Computed values

We ran DFT (r2SCAN) on Ag2 Ru1 Zn5 [C2/m, #12] and found that its a-axis lattice constant is 5.503 angstrom, its lattice constant b is 5.500 angstrom and its lattice parameter c is 8.142 angstrom.
We ran DFT (r2SCAN) on a neutral Ta vacancy (site 1 of 3) in Ta5NbW6 [Immm] (24-atom cell) and found that its average outward movement of the atoms coordinating the defect site is -0.060 angstrom and its largest displacement of a host atom is 0.065 angstrom.
We ran DFT (PBEsol) on Ba2 Bi1 [I4/mmm, #139] and found that its density of electronic states g(E) within roughly 0.4 eV on either side of the Fermi level is 0.725 states/eV per atom.
When neutral interstitial Mo (Mo_i) in Mo2 Nb1 Re1 S8 [Pmm2, #25] (simulation box of 24 atoms) is calculated with GFN1-xTB (tight binding) (remark: doubtful: the cells may differ in a second way, such as a distortion that only some of them made, so their differences needn't come from the stated change), the density of electronic states g(E) within roughly 0.4 eV on either side of the Fermi level is 0.484 states/eV per atom.
We ran rev-vdW-DF2 on Hf1 S2 Se2 Ti1 [Pm, #6] and found that its density of electronic states g(E) within roughly 0.4 eV on either side of the Fermi level is 0.224 states/eV per atom.
We ran SevenNet-0 (machine-learned potential) on Na substituting for Ta (13-fold site) in Ta2Se [P4/nmm] (1 in 16) (remark: doubtful: it includes the strain energy of another functional's geometry) and found that its ΔE_sub is 1.0 eV.
We ran DFT (r2SCAN) on a Fe-on-Ag substitution (Fe_Ag) in wurtzite-stannite Ag2HgSnSe4 (1 in every 8 substituted) (remark: doubtful: the moment doesn't fit the electron count, so bands are partly filled on this k-mesh) and found that its net μ_spin per cell is 3.25 μ_B and its largest single-site spin moment (m_max) is 3.172 μ_B.
When Co2 Rb2 Rh1 S4 (110) [Fmmm, #69] (7.4-Å-thick slab) is calculated with hybrid DFT (HSE06), the IP is 4.1 eV.
We ran hybrid DFT (HSE06) on Cu3 S1 Sb1 Te3 [Cm, #8] and found that its calculated electronic band gap is 0.0 eV.
We ran rev-vdW-DF2 on Ge2 Si2 Ti5 W1 (100) [Cmmm, #65] (3.5-Å-thick slab) and found that its vacuum work function is 4.1 eV.
We ran DFT (r2SCAN) on Be substituting for O in 2H-BaNiO3 [P63/mmc] (1 in 18) (remark: doubtful) and found that its ΔE_sub is 0.9 eV.
When Al3 Fe1 [P4_2/mnm, #136] is calculated with HLE17, the calculated electronic band gap is 0.2 eV.
When Al2 Ca1 Ga2 [P4/nmm, #129] is calculated with r²SCAN+rVV10, the density of electronic states g(E) within roughly 0.2 eV on either side of the Fermi level is 0.197 states/eV per atom.
When Co4 Ga1 [I4/m, #87] is calculated with optPBE-vdW, the heat of formation is -0.1 eV/atom.
When Ag1 Nb1 Zr2 (110) [P4/mmm, #123] (7.2-Å-thick slab) is calculated with DFT-LDA, the density of electronic states g(E) within roughly 0.2 eV on either side of the Fermi level is 1.478 states/eV per atom.
We ran DFT (PBEsol) on C3 Si1 Ta3 Ti1 (010) [Cm, #8] (7.6-Å-thick slab) and found that its average nearest-neighbor distance ⟨dNN⟩ is 2.120 angstrom, its extent of the slab's atomic coordinates along the surface normal is 6.243 angstrom and its shortest nearest-neighbor distance is 1.982 angstrom.